Simulation summary

amorphous InGaZnO4, Zn atom (bonded to 4 O; to 5 O without the defect; 2.41 Å from the defect) at interstitial H (charge -1; as a hydroxyl; nearest metals Zn at 2.4 Å, Zn at 2.4 Å, Zn at 2.4 Å, Zn at 2.9 Å and Zn at 3.0 Å) by LAK on r2SCAN geometries (remark: such values missed their lab check; a learned potential made the glass; metals trap two of the electrons, and in HSE06 such forms are almost never as stable as charge +1; includes a lasting rearrangement of the glass; the sign means little, as η is near 1) => ⁶⁷Zn quadrupolar coupling constant C_Q -16.4 MHz